Calculated properties

formula  space group  case  theory  remark  result
ZrCo₂BSi  I4mm  Al replacing B (Al_B), substitution level 1/5  r2SCAN  -  energy of substitution 1.1 eV
titanium(II) bromide  -  vanadium replacing Ti in a sheet, dopant: V, 25%  PBEsol  doubtful: the cell's symmetry or starting geometry may have kept it from a lower structure  net magnetic moment of the simulation cell (spin only) 3 Bohr magnetons; highest spin moment of any atom 2.173 Bohr magnetons
FeZn₂ (110)  I4/mmm  7.3 Å thick film  LDA  -  D(E) averaged from about 0.2 eV below to about 0.2 eV above EF 0.497 states/eV per atom; highest spin moment of any atom 2.653 Bohr magnetons
NbWMo₆  P4/mmm  neutral antisite Nb on the W sublattice (Nb_W), calculated in a cell of 32 atoms  LDA  -  D(E) averaged from about 0.4 eV below to about 0.4 eV above EF 0.515 states/eV per atom
Hf₂NiP  P-1  Se replacing P (Se_P), substitution level 1/8  r2SCAN  -  energy of substitution 0.9 eV
La₅Pd₂Au  I4/mcm  -  PBEsol  -  D(E) averaged from about 0.4 eV below to about 0.4 eV above EF 1.119 states/eV per atom
Pt₂Pd₄B  Fddd  neutral Pt-site vacancy (V_Pt), supercell size: 28 atoms, reference: pure elements  HSE06  doubtful: it includes the strain energy of another functional's geometry  E_f 1.4 eV
Ba₂SrIn  P1  Ca replacing Ba (Ca_Ba) (11-fold site), substitution level 1/16  PBEsol  -  D(E) averaged from about 0.4 eV below to about 0.4 eV above EF 1.320 states/eV per atom